Formula	Symmetry	Theory	Remark	Computed band gap Eg [eV]	observed
CuPuF5	#15	HSE06	-	0.80	-
YRu2As2	#139	r2SCAN	-	0.00	-
Rb4AgZn3F12	#229	r2SCAN	-	0.00	-
Ba2CoMnAl2F14	#15	HSE06	-	5.22	-
CdSe	#59	HSE06	-	1.61	CdSe (phase not stated): band gap = 1.8 eV (300 K, direct; wurtzite or zinc blende not distinguished)
marcasite-type RuAs2	#58	HSE06	-	0.95	optical gap = 0.8 eV (powder, 295 K, approximate, diffuse reflectance)
CdGa4Sb4S	#160	GW (G0W0@r²SCAN)	-	0.74	-
Cd2As2PI	#15	r²SCAN+rVV10	-	1.19	-
KSbSeS	#2	HSE06	-	1.92	-
Sm3OSF5	#6	HSE06	4f levels left out	4.70	-
Rb2KAsF6	Fm-3m	HSE06	-	5.91	-
Mn6TiO12	P-1	r²SCAN+U	-	0.66	-